DFT results

Crystal; Space group; System; Method; Modulus of rigidity [GPa]; Young's modulus of elasticity [GPa]
NiBeP; No. 216; -; r2SCAN meta-GGA; 21; 61
Ti3BN; No. 63; -; r2SCAN meta-GGA; 148; 358
Gd2Ir5SnSi2; P4/mbm; -; r2SCAN meta-GGA; 87; 227
LaRh2Ge2; No. 139; -; r2SCAN meta-GGA; 69; 175
CuScSiSe4; No. 82; -; r2SCAN+rVV10; 13; 36
LaB2C2; No. 127; -; r2SCAN meta-GGA; 120; 292
BaMgGe; No. 129; -; DFT (PBE); 23; 56
ScZr2CS2; R-3m; -; r2SCAN meta-GGA; 99; 243
CaGdAu2Ge2; P3m1; -; r2SCAN meta-GGA; 35; 90
ZrBe2Si2; No. 123; no spin; r2SCAN meta-GGA; 48; 128
TiTa; Pm-3m; -; DFT (PBE); 22; 62
NaTaSe2; P63/mmc; -; r2SCAN meta-GGA; 47; 116